formula & symmetry & theory & calculated min. direct gap [eV] \\
\hline
SrCd2TeO6 & Pc & HSE & 2.88 \\
Rb$_2$LiAlF$_6$ & #166 & HSE & 9.81 \\